r2SCAN predicts that an O atom (bonded to 3 In and 1 Zn; 2.88 Å from the defect) at interstitial H (charge +1; as a hydroxyl; nearest metals Zn at 2.2 Å, Zn at 2.3 Å, In at 2.7 Å, In at 2.7 Å and In at 2.8 Å) in amorphous InGaZnO_x (In/Ga/Zn molar ratio 4/1/1) (remark: not checked against measurements; a learned potential made the glass; includes a lasting rearrangement of the glass; without the cell's charged background, about 0.2 eV higher per unit of positive charge; with the core hole its sign may differ) has an initial-state O 1s binding-energy shift (relative to its element's mean in the defect-free film) of 0.18 eV and an initial-state O 1s binding-energy shift (relative to the same atom without the defect) of -0.10 eV.
r²SCAN+rVV10 gives wurtzite AlN with In on 16.7% of the cation sites ((0001) film at -2% biaxial strain, one quasi-random Al40In8N48 cell, single domain) (remark: this method missed its lab check) a piezoelectric constant d33,f of a clamped film (along its normal) of 2.56 pm/V.
rev-vdW-DF2 predicts that the reaction CH3C(CH)CHC(CH2)CH2* + O* → CH3C(C)CHC(CH2)CH2* + OH* on Ru(10-15) (remark: this method missed its lab check) has an activation barrier from the separately adsorbed reactants of 1.06 eV.
PBEsol (partly with r²SCAN force constants) + T-matrix and Boltzmann transport predicts that Co on Si's site in 4H-SiC (space group P63mc) (4H polytype, hexagonal (h) Si site, charge +1, no free-carrier scattering, 1e20 defects/cm³) (remark: the same calculation in r2SCAN missed its lab check on dopants that give free carriers; the defect's scattering is probably a little low; from a small supercell, whose images affect the defect strongly) has a lattice thermal conductivity at 300 K (perpendicular to c) of 229 W/(m K) and a lattice thermal conductivity at 300 K (along c) of 207 W/(m K).
r2SCAN predicts that ZnO (P63mc) with Sb on 6.25% of the Zn sites (2.6×10²¹ cm⁻³) (periodic array of neutral dopants, at the undoped r2SCAN lattice, site symmetry 1, no spin-orbit coupling) (remark: the same calculation in HSE06 missed its lab check; another form is close in energy, and other methods may prefer it; the Fermi level is uncertain) has a Fermi level above the valence band edge of 3.070 eV and a rise of the absorption edge of 2.067 eV.
r²SCAN+rVV10//rev-vdW-DF2 predicts that SiCl2CH3(ads) → SiClCH3(ads) + Cl(ads) on Si-terminated tetragonal WSi2(112) (remark: not checked against measurements) has a reaction energy (each species adsorbed separately) of -0.44 eV.
HISS predicts that an oxygen vacancy (V_O) in the vicinity of the β-Ga2O3(-201)/amorphous Al2O3 interface (0.8 Å into the β-Ga2O3 from interface 2, at a site bonded to 3 Ga) (remark: one site in one model; includes a wider rearrangement of the stack; the same calculation in HSE06 missed its lab check) has an effective correlation energy U (charge +1) of -0.97 eV.
LAK on r²SCAN geometries predicts that an In atom (bonded to 5 O; to 6 O without the defect; 2.49 Å from the defect) at an O vacancy holding one H (charge +1; as H on metal; the missing O was bonded to 2 In, 1 Ga and 1 Zn; nearest metals Ga at 2.0 Å, In at 2.3 Å, In at 2.5 Å, Zn at 2.5 Å and In at 3.4 Å) in amorphous InGaZnO_x (In/Ga/Zn molar ratio 5/1/3) (remark: such values missed their lab check, which had only other elements; a learned potential made the glass) has a quadrupole coupling C_Q of ¹¹⁵In of 145 MHz.
r2SCAN gives an H atom (neighbours Ga at 1.64 Å (which has 4 O), Zn at 1.78 Å (3 O); nearest O at 2.79 and 2.82 Å) at an O vacancy holding two H (charge +1; as one H on metal and a hydroxyl; the missing O was bonded to 1 In, 1 Ga and 1 Zn; nearest metals Ga at 1.7 Å, Zn at 2.0 Å, Zn at 2.9 Å, In at 3.0 Å and In at 3.6 Å) in amorphous InGaZnO4 of low density (5.24 g/cm³) (remark: a learned potential made the glass) a net s spin on the atom (in its PAW sphere) of 0.002 electrons.
ωB97M-V//ωB97X-D3(BJ) predicts that the gas-phase dissociation GeCl2(NHMe2)⁺ → GeCl(NHMe2)⁺ + Cl (remark: not checked against measurements) has a dissociation energy at 0 K of 1.84 eV.
harmonic transition-state theory on RPBE//rev-vdW-DF2 predicts that the reaction Co(CO)2* → Co(CO)* + CO* on Co/Si-terminated CoSi(100) precovered with 8.5 SiCl per nm² (1.17 nm² cell) (remark: the layer rearranges into a higher form than its reference, and a lower one may exist; the search may have missed a lower arrangement of the layer; only an estimate, as no saddle converged) has a log10 of the forward rate constant in s⁻¹ (200 °C) of 12.2, a log10 of the forward rate constant in s⁻¹ (300 °C) of 12.4, a log10 of the forward rate constant in s⁻¹ (400 °C) of 12.5 and a log10 of the backward rate constant in s⁻¹ (300 °C, per site at unit coverages) of 3.2.
r2SCAN gives a free-standing 1.28 nm diameter [110] nanowire of Al (space group Fm-3m) (23 atoms per repeat, 300 K, current along the wire) (remark: not checked against measurements) a ballistic conductance (Fermi level shifted by -0.2 eV) of 22.6 G₀, a ballistic conductance (Fermi level shifted by -0.1 eV) of 22.3 G₀, a ballistic conductance (Fermi level shifted by +0.1 eV) of 22.7 G₀ and a ballistic conductance (Fermi level shifted by +0.2 eV) of 25.7 G₀.